We ran r²SCAN on C on O's site near the interface of amorphous HfO2 on amorphous InGa3Zn2O8 (6.8 Å into the amorphous InGa3Zn2O8 from interface 2) (remark: one site in one model; a metastable level in HSE06; the glass itself may hold the carrier; includes a wider rearrangement of the stack; the same calculation in HSE06 missed its lab check) and found that its (+3/+2) charge transition level above the a-InGa3Zn2O8 VBM is 1.05 eV, its (+1/0) charge transition level above the a-InGa3Zn2O8 VBM is 1.37 eV and its (-1/-2) charge transition level above the a-InGa3Zn2O8 VBM is 1.69 eV. When O interstitial near the amorphous Al2O3/amorphous InGa3Zn2O8 interface (within amorphous InGa3Zn2O8, 0.2 Å off interface 1, attached to 1 O in charge state q = +2, to 2 Ga and 2 Zn in charge state q = -2) is calculated with HSE (remark: one site in one model; a metastable level; the glass itself may hold the carrier; the defect moves or rebonds away from this site; its depth differs with its charge; this method missed its lab check), the (0/-1) charge transition level above the a-InGa3Zn2O8 VBM is 2.02 eV, the conduction band minimum of amorphous InGa3Zn2O8 minus the (0/-1) charge transition level is 0.84 eV, the (0/-1) charge transition level above the a-Al2O3 VBM is 1.76 eV and the conduction band minimum of amorphous Al2O3 minus the (0/-1) charge transition level is 3.67 eV.